Q: What does PW91 give for InAlN2 (I-42d) (remark: doubtful: it includes the strain energy of another functional's geometry)?
A: The E − E(P-6m2) is -364.7 meV atom⁻¹.

Q: What does PBEsol give for BaSrFeBiO6 (F-43m) (remark: not the ground state)?
A: The V/N is 13.7 A^3/atom.